DFT results

crystal  system  functional  remark  result
amorphous InGaZnO4 (cooled at 270 K/ps)  nearest metal to an H on metal at an O vacancy holding one H (charge -1; with two electrons trapped on metals)  LAK on r²SCAN geometries  such values missed their lab check; a learned potential made the glass; most sites may ionize in a larger cell; some sites aren't minima in HSE06; some sites include a lasting rearrangement of the glass; most sites are probably less stable than at charge +1  mean absolute ⁷¹Ga quadrupolar coupling constant C_Q over 13 sites where that atom is Ga 21.9 MHz; minimum magnitude of C_Q(⁷¹Ga) over 13 such Ga sites 7.8 MHz; absolute ⁷¹Ga C_Q (highest of 13 sites where that metal is Ga) 38.9 MHz; std. dev. (1σ) of abs(C_Q) for ⁷¹Ga over 13 sites where the atom is Ga 7.8 MHz; size of the quadrupole coupling C_Q of ⁷¹Ga (mean over the 9 sites where it's bonded to 3 O and 1 H) 23.7 MHz; size of the quadrupole coupling C_Q of ⁷¹Ga (mean over the 3 sites where it's bonded to 4 O and 1 H) 18.1 MHz
amorphous oxide with a metal composition of In:Ga:Zn = 1:3:6  metal with a share of the trapped electrons at interstitial H (charge -1; with two electrons trapped on metals)  HSE06 on r²SCAN geometries  such values missed their lab check; a learned potential made the glass; some sites include a lasting rearrangement of the glass; most sites are probably less stable than at charge +1  mean absolute ⁷¹Ga quadrupolar coupling constant C_Q over 5 sites where that atom is Ga 22.1 MHz; minimum magnitude of C_Q(⁷¹Ga) over 5 such Ga sites 17.8 MHz; absolute ⁷¹Ga C_Q (highest of 5 sites where that metal is Ga) 25.6 MHz; std. dev. (1σ) of abs(C_Q) for ⁷¹Ga over 5 sites where the atom is Ga 3.2 MHz
amorphous oxide of Ga and Zn in the atomic ratio 1:1  metal atom (of those within 4 Å) whose 1s level changes most at interstitial H (charge +1)  DFT (r2SCAN)  such values missed their lab check; a learned potential made the glass; some sites include a lasting rearrangement of the glass  mean absolute ⁷¹Ga quadrupolar coupling constant C_Q over 5 sites where that atom is Ga 15.7 MHz; minimum magnitude of C_Q(⁷¹Ga) over 5 such Ga sites 4.7 MHz; absolute ⁷¹Ga C_Q (highest of 5 sites where that metal is Ga) 24.7 MHz; std. dev. (1σ) of abs(C_Q) for ⁷¹Ga over 5 sites where the atom is Ga 7.7 MHz
amorphous oxide of In and Ga in the atomic ratio 3:1  metal with a share of the trapped electrons at an O vacancy (charge 0)  LAK on r²SCAN geometries  such values missed their lab check; a learned potential made the glass; some sites may ionize in a larger cell  mean absolute ⁷¹Ga quadrupolar coupling constant C_Q over 9 sites where that atom is Ga 17.3 MHz; minimum magnitude of C_Q(⁷¹Ga) over 9 such Ga sites 10.4 MHz; absolute ⁷¹Ga C_Q (highest of 9 sites where that metal is Ga) 23.2 MHz; std. dev. (1σ) of abs(C_Q) for ⁷¹Ga over 9 sites where the atom is Ga 4.5 MHz
amorphous oxide with a metal composition of In:Ga:Zn = 1:3:2  metal with a share of the trapped electrons at an O vacancy holding one H (charge -1; with two electrons trapped on metals)  DFT (r2SCAN)  such values missed their lab check; a learned potential made the glass; some sites may ionize in a larger cell; some sites aren't minima in HSE06; some sites include a lasting rearrangement of the glass; most sites are probably less stable than at charge +1  mean absolute ⁷¹Ga quadrupolar coupling constant C_Q over 14 sites where that atom is Ga 22.2 MHz; minimum magnitude of C_Q(⁷¹Ga) over 14 such Ga sites 12.8 MHz; absolute ⁷¹Ga C_Q (highest of 14 sites where that metal is Ga) 31.5 MHz; std. dev. (1σ) of abs(C_Q) for ⁷¹Ga over 14 sites where the atom is Ga 6.4 MHz
amorphous oxide of In and Ga in the atomic ratio 1:1  metal with a share of the trapped electrons at an O vacancy (charge 0)  LAK on r²SCAN geometries  such values missed their lab check; a learned potential made the glass; some sites may ionize in a larger cell; some sites aren't minima in HSE06; some sites include a lasting rearrangement of the glass  mean absolute ⁷¹Ga quadrupolar coupling constant C_Q over 14 sites where that atom is Ga 21.1 MHz; minimum magnitude of C_Q(⁷¹Ga) over 14 such Ga sites 12.8 MHz; absolute ⁷¹Ga C_Q (highest of 14 sites where that metal is Ga) 40.0 MHz; std. dev. (1σ) of abs(C_Q) for ⁷¹Ga over 14 sites where the atom is Ga 6.6 MHz; size of the quadrupole coupling C_Q of ⁷¹Ga (mean over the 11 sites where it's bonded to 3 O) 22.2 MHz; size of the quadrupole coupling C_Q of ⁷¹Ga (mean over the 3 sites where it's bonded to 4 O) 17.4 MHz
a-Ga2O3  metal atom (of those within 4 Å) whose 1s level changes most at an O vacancy (charge +2)  HSE06 on r²SCAN geometries  such values missed their lab check; a learned potential made the glass; some sites aren't minima in HSE06; some sites include a lasting rearrangement of the glass  mean absolute ⁷¹Ga quadrupolar coupling constant C_Q over 16 sites where that atom is Ga 28.5 MHz; minimum magnitude of C_Q(⁷¹Ga) over 16 such Ga sites 9.9 MHz; absolute ⁷¹Ga C_Q (highest of 16 sites where that metal is Ga) 55.4 MHz; std. dev. (1σ) of abs(C_Q) for ⁷¹Ga over 16 sites where the atom is Ga 13.5 MHz; size of the quadrupole coupling C_Q of ⁷¹Ga (mean over the 12 sites where it's bonded to 4 O) 31.4 MHz; size of the quadrupole coupling C_Q of ⁷¹Ga (mean over the 3 sites where it's bonded to 5 O) 17.4 MHz
amorphous oxide with a metal composition of In:Ga:Zn = 1:2:1  metal with a share of the trapped electrons at an O vacancy (charge 0)  HSE06 on r²SCAN geometries  such values missed their lab check; a learned potential made the glass; some sites include a lasting rearrangement of the glass  mean absolute ⁷¹Ga quadrupolar coupling constant C_Q over 19 sites where that atom is Ga 18.8 MHz; minimum magnitude of C_Q(⁷¹Ga) over 19 such Ga sites 6.4 MHz; absolute ⁷¹Ga C_Q (highest of 19 sites where that metal is Ga) 28.5 MHz; std. dev. (1σ) of abs(C_Q) for ⁷¹Ga over 19 sites where the atom is Ga 6.4 MHz
amorphous oxide with a metal composition of In:Ga:Zn = 2:3:1  nearest metal to an H on metal at interstitial H (charge -1)  DFT (r2SCAN)  such values missed their lab check; a learned potential made the glass; most sites include a lasting rearrangement of the glass; most sites probably have a lower form  mean absolute ⁷¹Ga quadrupolar coupling constant C_Q over 4 sites where that atom is Ga 16.7 MHz; minimum magnitude of C_Q(⁷¹Ga) over 4 such Ga sites 10.0 MHz; absolute ⁷¹Ga C_Q (highest of 4 sites where that metal is Ga) 26.1 MHz; std. dev. (1σ) of abs(C_Q) for ⁷¹Ga over 4 sites where the atom is Ga 7.2 MHz